[GGA-PBEsol] barium titanium oxide (C2221, #20), Bi incorporated on the Ba sublattice (site 1 of 2), 1 in 6 (remark: doubtful: the result may have an error that comes from the set-up or the analysis): average of the 12 shortest interatomic distances from the doping site = 2.821 Å
[r²SCAN] Ag4Cu (P4/mmm, #123), Mg incorporated on the Ag sublattice (site 5 of 5), 12.5% Mg: average of the 12 shortest interatomic distances from the doping site = 2.837 Å, change in cell volume per atom = 0.897 %
[r²SCAN] VPt9Pd2 (P4/mmm, #123), Fe incorporated on the vanadium sublattice, 1 in 4 (remark: doubtful: the cells may be in different spin or electronic states, so their differences needn't come from the stated change): average of the 12 shortest interatomic distances from the doping site = 2.741 Å, change in cell volume per atom = 0.171 %
[HSE] hexagonal perovskite barium nickel trioxide, Sc incorporated on the Ba sublattice, 1 in 6 (remark: doubtful: the result may have an error that comes from the set-up or the analysis): average of the 12 shortest interatomic distances from the doping site = 2.795 Å